Calculated properties

Migration of the Ti<sub>Be</sub>–v<sub>Be</sub> pair in wurtzite beryllium oxide (path: the lowest for long-range travel within one plane, charge 0) was studied in DFT (PBEsol) (remark: a rival form or path lies close; not checked against measurements), where its pressure derivative of the migration barrier, dE_m/dP equals 3.6 Å^3, its strain derivative of the migration barrier for biaxial strain in the (001) plane (tensile positive) equals -221 meV/%, its lowest (signed) strain coefficient of the migration energy among orientations, under uniaxial tension along [100] equals -154 meV/% and its (∂E<sub>m</sub>/∂ε)_max over orientations, uniaxial stress along [100], tension positive equals -3 meV/%. Migration of the Zr<sub>Ge</sub>–v<sub>Ge</sub> pair in tetragonal germanium dioxide (path: the lowest for long-range travel along one line, charge -4) was studied in DFT (r2SCAN) (remark: a rival form or path lies close; not checked against measurements), where its pressure derivative of the migration barrier, dE_m/dP equals 1.1 Å^3, its strain derivative of the migration barrier for biaxial strain in the (001) plane (tensile positive) equals 110 meV/%, its lowest (signed) strain coefficient of the migration energy among orientations, under uniaxial tension along [100] equals -24 meV/% and its (∂E<sub>m</sub>/∂ε)_max over orientations, uniaxial stress along [100], tension positive equals 82 meV/%.